First-principles data

r2SCAN on HSE06 geometries gives a silicon-on-carbon antisite next to an oxygen interstitial defect in 4H-carborundum in P6<sub>3</sub>mc, #186 (4H polytype, charge +1, spin 1/2, on the quasi-cubic site of C, about C1 symmetry, nucleus: Si with 4 C at 1.87 to 1.89 Å, 4.63 Å from the atom with the most spin) (remark: this charge is never the stable one; the isotropic part lacks core polarization) a ²⁹Si a<sub>iso</sub> of -55.7 MHz and an anisotropic ²⁹Si hyperfine constant b (A∥ = a + 2b) of -7.21 MHz.
PBEsol on HSE06 geometries predicts that a gold substitutional next to a bismuth substitutional in diamond cubic elemental silicon in Fd-3m, #227 (charge +1, spin 3/2, about C3v symmetry, nucleus: Si with 4 Si at 2.34 to 2.36 Å, 3.91 Å from the atom with the most spin, mean of 6 alike) (remark: the ground state is unsure; not a gapped ground state in this method; the isotropic part lacks core polarization) has a ²⁹Si a<sub>iso</sub> of -2.86 MHz and an anisotropic ²⁹Si hyperfine constant b (A∥ = a + 2b) of -1.21 MHz.
DD-PBE0 on HSE06 geometries predicts that S on O's site next to a vacancy of Si in alpha-quartz SiO2 in P3221 (charge +1, spin 1/2, about C1 symmetry, nucleus: Si with 4 O at 1.59 to 1.66 Å, 2.91 Å from the atom with the most spin) (remark: this charge is never the stable one; the isotropic part lacks core polarization) has a ²⁹Si a<sub>iso</sub> of -6.21 MHz and an anisotropic ²⁹Si hyperfine constant b (A∥ = a + 2b) of -0.78 MHz.